Calculated properties

Calculations on interstitial H near the interface of nitrided SiO2 on 4H-SiC(11-20) (5.3 Å into the 4H-SiC from interface 2, bonded to 1 C + 1 Si at charge +1, bonded to 4 Si at charge -1) with DFT-HSE06 (remark: one site in one model; a metastable level; its depth differs with its charge; this method missed its lab check) yield a thermodynamic charge-state transition energy (0/-1) measured from the valence band top of 4H-SiC of 1.23 eV, a (0/-1) level below EC of 4H-SiC of 1.91 eV, a (0/-1) charge transition level above the a-SiO₂ VBM of 3.82 eV and a trap depth below the conduction band of amorphous SiO₂, 0/-1 transition of 3.65 eV.